Calculated properties

When RbTe (rubidium telluride) in Pbam (uniaxial strain ∥ [100]: +1.6%) is calculated with r²SCAN, the V/N is 40.7 Å^3/atom.